Computed values

* gaseous GeH2(CO), name: carbonyldihydridogermanium: binary-encounter-Bethe (BEB) theory on G0W0 levels//ωB97X-D3(BJ) (remark: not checked against measurements) electron energy at the ionization cross section maximum 65 eV
* gaseous PO2Cl, name: chlorodioxophosphorus: binary-encounter-Bethe (BEB) theory on G0W0 levels//ωB97X-D3(BJ) (remark: not checked against measurements) electron energy at the ionization cross section maximum 86 eV
* gaseous ICN, name: cyanogen iodide: binary-encounter-Bethe (BEB) theory on G0W0 levels//ωB97X-D3(BJ) (remark: not checked against measurements) electron energy at the ionization cross section maximum 69 eV
* gaseous BMe2(NC4H8), name: dimethyl(pyrrolidino)borane: binary-encounter-Bethe (BEB) theory on Hartree-Fock orbitals with an ωB97M-V threshold (remark: not checked against measurements) electron energy at the ionization cross section maximum 76 eV
* gaseous SiF3(NCO), name: trifluoro(isocyanato)silane: binary-encounter-Bethe (BEB) theory on G0W0 levels//ωB97X-D3(BJ) (remark: not checked against measurements) electron energy at the ionization cross section maximum 106 eV
* gaseous BMe2Cl, name: chlorodimethylborane: binary-encounter-Bethe (BEB) theory on G0W0 levels//ωB97X-D3(BJ) (remark: not checked against measurements) electron energy at the ionization cross section maximum 70 eV
* gaseous PMe2Ph, name: dimethyl(phenyl)phosphine: binary-encounter-Bethe (BEB) theory on G0W0 levels//ωB97X-D3(BJ) (remark: not checked against measurements) electron energy at the ionization cross section maximum 68 eV
* gaseous GaMe3(CO), name: carbonyltrimethylgallium: binary-encounter-Bethe (BEB) theory on G0W0 levels//ωB97X-D3(BJ) (remark: not checked against measurements) electron energy at the ionization cross section maximum 76 eV
* gaseous BiPh3, name: triphenylbismuth: binary-encounter-Bethe (BEB) theory on G0W0 levels//ωB97X-D3(BJ) (remark: not checked against measurements) electron energy at the ionization cross section maximum 68 eV
* gaseous PHCl2, name: dichlorophosphine: binary-encounter-Bethe (BEB) theory on G0W0 levels//ωB97X-D3(BJ) (remark: not checked against measurements) electron energy at the ionization cross section maximum 66 eV
* gaseous Ge(GeH3)Cl3, name: trichloro(germyl)germane: binary-encounter-Bethe (BEB) theory on G0W0 levels//ωB97X-D3(BJ) (remark: not checked against measurements) electron energy at the ionization cross section maximum 64 eV